First-principles data

With r²SCAN, we obtain for ordered Mg0.5Zn0.5F2 (Cmmm, orthorhombic) (+4.5% shear, axes [010] and [001]) a computed minimum vertical band gap of 5.567 eV.
With rev-vdW-DF2, we obtain for Zn3SnSe2Te2 (Pm, monoclinic) a density ρ of 6.277 g/cm³, a nearest-neighbor distance averaged over all atoms of 2.694 Å, a length of lattice vector a of 4.144 Å, a unit-cell parameter b of 4.101 Å, a unit-cell edge length c of 11.34 Å and a conventional unit cell angle β of 90.67 deg.
With mBJ, we obtain for CrKSSe (R3m, rhombohedral) a net magnetization of 0.75 Bohr magnetons per atom.
With BLYP, we obtain for SnInAu6 (P4/mmm, tetragonal) a mean atomic volume of 21.2 Å^3/atom.
With GGA-PBEsol, we obtain for δ2-MoN ([0001] axis strained uniaxially by -0.5%) (remark: without LO-TO splitting) a highest optical phonon frequency at Γ of 600 1/cm.
With GGA-PBEsol, we obtain for TaTiBa2O6 (P4/mmm, tetragonal) a mean atomic volume of 13.2 Å^3/atom.
Calculations on PtAg3 (Pm-3m) (+0.75% biaxial strain in the (001) plane) with SevenNet-l3i5 (machine-learned potential) yield a mean atomic volume of 17.3 Å^3/atom.
Calculations on ordered Hf0.5Ti0.5N (P-6m2, hexagonal) with PW91 yield a mean atomic volume of 10.7 Å^3/atom.
With GGA-PBE, we obtain for CoRu2Si6 (Immm) (remark: without LO-TO splitting) a highest optical phonon frequency at Γ of 430 1/cm.
Calculations on SiC (P63/mmc, hexagonal) (P = 4 GPa) with r2SCAN+rVV10 yield a computed minimum vertical band gap of 0.868 eV. As measured, SiC (3C, F-43m) at ambient pressure has a smallest direct gap of 6.0 eV (298 K).
Calculations on an ultrathin sheet of ordered Sn0.5Ge0.5O (uniaxial strain ε_xx = +2.4%, x ∥ shortest lattice vector) with HSEsol yield an E_vac − E_CBM of 2.34 eV.
Calculations on Co4Y3TbSi4 (P4mm, tetragonal) with GGA-PBE yield a mean atomic volume of 17.5 Å^3/atom.
With GGA-PBEsol, we obtain for CoNiGeSi (Pmn21) (-3.6% biaxial strain in the (001) plane) an electronic DOS in a window of about ±0.2 eV centered on the Fermi energy of 0.408 states/eV per atom.
Calculations on CuSe (Fm-3m, cubic) with PBE+D3(BJ) yield an electronic DOS in a window of about ±0.2 eV centered on the Fermi energy of 0.501 states/eV per atom, a mean carrier speed at the Fermi energy of 8.435 10⁵ m/s and a ΔE (vs. P63/mmc phase) of -12.71 meV/atom.
Calculations on TlZnGd (P63/mmc, hexagonal) with MACE-MPA-0 (machine-learned potential) yield a lowest zone-centre optic mode frequency (negative when imaginary) of -61.27 1/cm.
Calculations on RuFe3C4 (R3) (+1.12% shear strain between [11-20] and [1-100]) with PET-MAD-S 1.6 (machine-learned potential) yield a strain energy E_s of 0.364 meV/atom and a shear stress σ_s of 1.249 GPa.
Calculations on AlBN2 (Pmm2, orthorhombic) (P = 3 GPa) with GLLB-SC (remark: doubtful) yield a hole conductivity effective mass (directional harmonic mean) of 1.058 m0.
With r²SCAN, we obtain for PdTiTe2S2 (P2/m, monoclinic) a ΔH_f of -0.64 eV per atom.
With PBE+U, we obtain for LiMnHf2F11 (Cm) a net magnetization of 0.33 Bohr magnetons per atom.
With SevenNet-0 (machine-learned potential), we obtain for Co7MgO8 (P3m1, trigonal) (remark: not the ground state) a mean atomic volume of 12.2 Å^3/atom.
With GGA-PBE, we obtain for MgI2O6 (P21, monoclinic) (+4.5% shear, axes [010] and [001]) a strain energy E_s of 2.435 meV/atom and a shear stress σ_s of 1.094 GPa.
With PET-MAD-S 1.6 (machine-learned potential), we obtain for HfBa2O4 (I4/mmm, tetragonal) a c44 of 51.01 GPa.
Calculations on TiTaC2 (P4/mmm) with LAK yield a ΔH_f of -0.89 eV per atom.
With GGA-PBEsol, we obtain for Ni3Co3FeGe (P4mm, tetragonal) a mean atomic volume of 10.7 Å^3/atom.